formula  space group  case  method  remark  γ_surf [J m⁻²]
Ti8Pb8O23(0 1 0) surface  #6  -  r2SCAN+U  -  0.80
Bi2PTe3IBr2(0 2 1) surface  #8  -  r2SCAN+rVV10  -  0.39
W5Mo  Cmmm  (112) surface  r2SCAN+rVV10  -  4.01
Ti5SnTe2  I4/mcm  (111) surface  r2SCAN+rVV10  -  1.31
(C2H6)(CH4)(HCl)2(PCl2F)  #1  (0 0 1) face  r2SCAN+rVV10  perhaps lowered by a distortion  0.09
ZnCuSc2(1 1 0) surface  #225  -  r2SCAN+rVV10  -  1.59
GaAgSi2P4(2 1 1) surface  #82  -  r2SCAN+rVV10  may be polar  1.11
Al3Ru(1 1 1) surface  #221  -  r2SCAN meta-GGA  -  0.90
BeCa2H2F4(1 1 0) surface  #121  -  r2SCAN+rVV10  perhaps lowered by a distortion  0.40
Al2Ga3YLa2O12(1 1 0) surface  #142  -  r2SCAN meta-GGA  may be polar  1.67
TlGeTe2(1 1 2) surface  #140  -  r2SCAN+rVV10  -  0.33
IrOsGeP3(1 0 1) surface  #6  -  r2SCAN meta-GGA  -  1.85
Cd2In6Sn2AsP9  C2  (11-1) surface  r2SCAN+rVV10  may be polar  0.91
W3Nb(1 1 2) surface  #71  -  r2SCAN meta-GGA  -  3.26
Ag2Zn2ThSiO4(AsO4)2  C2/c  (110) surface  r2SCAN meta-GGA  -  0.60
Sn6Zn7K4Sb10(11-20) surface  #161  another cut  r2SCAN meta-GGA  may be polar  0.43
SnBa2SbO6(01-12) surface  #160  -  r2SCAN+rVV10  -  0.87
Ga2Ta4C(1 1 0) surface  #227  -  r2SCAN meta-GGA  -  2.52
TaKN2(1 0 1) surface  #122  -  r2SCAN meta-GGA  may be polar  1.56
BeMoSi(1 1 0) surface  #43  -  DFT (PBEsol)  -  2.34
Sc2GeN(20-21) surface  #194  -  r2SCAN meta-GGA  -  1.40
BeMgTe2(1 2 0) surface  #33  -  r2SCAN meta-GGA  -  0.34
AlPtNb4Ta2(1 1 1) surface  #47  -  r2SCAN meta-GGA  -  2.34
In2O3  C2/m  (100) surface  r2SCAN meta-GGA  -  0.97
BeNi2ZrBC(1 1 2) surface  #107  no spin  r2SCAN meta-GGA  -  1.97
Cd3MgSe4(3 3 1) surface  #215  -  r2SCAN+rVV10  -  0.64
Mn4B6O13(2 1 1) surface  #217  -  r2SCAN+U  -  1.19
CdTi2C MAX phase(0001) surface  -  -  DFT (PBEsol)  -  1.58
HgAgRbTe2(2 0 1) surface  #62  -  r2SCAN+rVV10  may be polar  0.36
C15 V2Zr(2 1 0) surface  #227  -  DFT (PBEsol)  -  2.36
Zn5N4H14O14(0 1 0) surface  #12  -  r2SCAN+rVV10  -  0.48
Al6Ga2Sc3Ge(0 0 1) surface  #12  -  r2SCAN meta-GGA  -  0.96